Simulation summary

With BEEF-vdW, we obtain for the (010) facet of LaCo2Zn5 in Immm (3.6-Å-thick slab) a workfunction of 4.06 eV.
With r2SCAN+rVV10, we obtain for the (010) facet of double perovskite In2MnNiO6 (5.3-Å-thick slab) (remark: doubtful: the result may have an error that comes from the set-up or the analysis) a maximum site-projected spin moment of 2.612 μ_B.
Calculations on nickel-site cobalt in SrNi4Cu8 in C2/m (1/8 substitution) with GGA-PBEsol yield an average DOS within approximately ±0.4 eV of the Fermi level of 0.674 states/eV per atom, a spin polarization ratio near the Fermi energy of -14.51 %, a total spin moment per cell of 1.515 μ_B and a maximum site-projected spin moment of 1.188 μ_B.
Calculations on the (100) facet of La5IrGa2 in Pbam (19.8-Å-thick slab) with HSE yield an average DOS within approximately ±0.2 eV of the Fermi level of 0.758 states/eV per atom.
Calculations on the (110) facet of SrCa2Zn3 in P4/mmm (10.4-Å-thick slab) with r2SCAN+rVV10 yield a workfunction of 3.08 eV.
Calculations on tellurium-site bismuth (next to 4 Pb and 2 Sn) in Pb3SnSe2Te2 in P1 (1/8 substitution) with GGA-PBEsol yield a substitution energy E_sub of 1.29 eV.
With OFR2, we obtain for copper-site silver in Ti3Cu2Al in P4/mmm (1/8 substitution) (remark: doubtful: it includes the strain energy of another functional's geometry) a substitution energy E_sub of 0.48 eV.
With HSE, we obtain for aluminum-site lead in ScTiCu4GaAl in P4/mmm (1/4 substitution) an average DOS within approximately ±0.4 eV of the Fermi level of 0.239 states/eV per atom.
Calculations on Pb substituting for Ga (site 2 of 2) in GaAlB2N4 in P3m1 (25% Pb) with PBE0 (remark: doubtful) yield a total spin moment per cell of 0.280 μ_B and a maximum site-projected spin moment of 0.102 μ_B.
With PBEsol+D3(BJ), we obtain for a two-dimensional (2D) nanosheet of InGa5Te4S2 in Cm (1 monolayer) (remark: doubtful) an electron affinity of 3.69 eV.
With GGA-PBEsol, we obtain for MnRh2Al3 in P4/mmm a transverse acoustic velocity vT in polycrystalline form of 3.753 km/s and a θD from the mean sound velocity of 530.3 K.
With HSE, we obtain for the (010) facet of K2HgTe2 in C2/m (14.1-Å-thick slab) an electron affinity of 2.73 eV.
With GGA-PBEsol, we obtain for the (100) surface of ZrAu2Al2 in P4/nmm (6.1 Å film) an average DOS within approximately ±0.2 eV of the Fermi level of 0.667 states/eV per atom.
Calculations on Zn substituting for Li (site 1 of 2) in Li2PbGeCl6 in R3 (1 in 6) with LMBJ yield a total spin moment per cell of 1 μ_B and a maximum site-projected spin moment of 0.360 μ_B.
With r2SCAN+SOC, we obtain for a neutral Ag-on-La antisite in La2AgBi in P4/mmm (32-atom cell) an average DOS within approximately ±0.4 eV of the Fermi level of 0.773 states/eV per atom.
With PET-OMat-S+D3(BJ) (machine-learned potential), we obtain for bismuth-site tin in BiTlF6 in R-3 (1/4 substitution) a substitution energy E_sub of -0.72 eV.